DFT results

Calculations on Na2AcAlH8 in P2/m with r2SCAN + spin-orbit coupling yield a valence spin splitting of 0.00 meV, a valence spin splitting coefficient α of 0.00 eV Å, a conduction spin splitting of 0.00 meV and a conduction spin splitting coefficient α of 0.00 eV Å.

With r2SCAN+U, we obtain for LiFe(HPO3)2 in I-42d a bulk over shear modulus of 1.83, a longitudinal sound speed of 5.80 km/s, a transverse sound speed of 3.26 km/s, a mean sound speed of 3.63 km/s, a Debye temperature of 476 K and a minimum lattice thermal conductivity of 1.3 W/(m K).

Calculations on CaCu9In2 in R-3m, #166 with r2SCAN yield a mean Bader charge (Ca) of 1.39 e, a mean Bader charge (Cu) of -0.23 e and a mean Bader charge (In) of 0.32 e.

With r2SCAN+rVV10, we obtain for SrAg3Bi2 in C2/m, #12 a colour CIELAB (L*) of 78, a colour CIELAB (a*) of -1, a colour CIELAB (b*) of -1 and a colour CIELAB (C*) of 2.

With r2SCAN+rVV10, we obtain for Cs2Y2USe6 in C2/m, #12 an electron effective mass of 7.80 electron masses.

Calculations on LaCo2Al9 in I41/amd, #141 with r2SCAN yield an electrons per atom (filled shells, La 5d) of 2.4, a band centre from the Fermi level (filled shells, La 5d) of -2.70 eV, an electrons per atom (filled shells, La 4f) of 0.2, a band centre from the Fermi level (filled shells, La 4f) of -1.57 eV, an electrons per atom (filled shells, Co 3d) of 8.1 and a band centre from the Fermi level (filled shells, Co 3d) of -1.93 eV.

Calculations on Pb2MgReO6 in Fm-3m, #225 with r2SCAN yield an interband ε2 (3 eV) of 3.7 and an interband ε2 (5 eV) of 5.0.

With r2SCAN+U, we obtain for CsPuCl4 in P21/c, #14 a sizes of spin moments (with spin-orbit coupling, Pu) of 4.53 μB and a net spin moment (with spin-orbit coupling) of 4.86 μB per formula unit.

Calculations on NiSeO3 in Pnma, #62 with r2SCAN+U yield a mean Bader charge (Ni) of 1.37 e, a mean Bader charge (Se) of 2.08 e and a mean Bader charge (O) of -1.15 e.

Calculations on K4Ag3Br10 in I4/mmm, #139 with r2SCAN+rVV10 yield a unscreened plasma energy of free electrons of 2.38 eV, a least unscreened plasma energy over polarisations of 0.37 eV, a lowest plasmon of 1.97 eV, a width of clear window above plasmon of 0.00 eV, a sunlight absorbed by an opaque piece of 64 % and a daylight through a 10 nm film of 88 %.

Calculations on BaMnAgAs2 in I-4m2, #119 with r2SCAN yield a magnetic moment of 0.80 μB per atom.

With r2SCAN+rVV10, we obtain for K3HfS3 in C2/m, #12 an energy above hull of 62 meV/atom, a cohesive energy of 4.17 eV/atom, a density of 3.13 g/cm³ and a formation energy with spin-orbit coupling of -1.496 eV/atom.

Calculations on V4InGaN2 in P-6m2, #187 with r2SCAN yield a quadrupole coupling size (Ga) of 60.4 MHz, a highest NQR line (Ga) of 30.2 MHz, a field gradient Vzz (N) of -0.15 ×10²¹ V/m², a field gradient's asymmetry (N) of 0.00, a quadrupole coupling size (N) of 0.072 MHz and a highest NQR line (N) of 0.054 MHz.

With r2SCAN, we obtain for PdAu5Zn8 in I-4, #82 a unscreened plasma energy of free electrons of 6.42 eV, a least unscreened plasma energy over polarisations of 6.04 eV, a lowest plasmon of 11.70 eV, a plasmonic quality −ε1/ε2 at 633 nm of 2.0, a sunlight absorbed by an opaque piece of 15 % and a daylight through a 10 nm film of 24 %.

With r2SCAN+U, we obtain for SrCaMnF6 in P312, #149 an electrons per atom (filled shells, Mn 3d) of 5.1, a band centre from the valence band top (filled shells, Mn 3d) of -1.63 eV, an electrons per atom (filled shells, F 2p) of 5.8 and a band centre from the valence band top (filled shells, F 2p) of -3.68 eV.

With HSE06, we obtain for Al5O6(BO3) in Cmc21 a computed least direct gap of 6.82 eV and a computed band gap with spin-orbit coupling of 6.79 eV.